First-principles data

Within DFT-PBE, YScGaN3 (#156) is found to have a hole mass (harmonic mean over directions) of 0.639 m_e.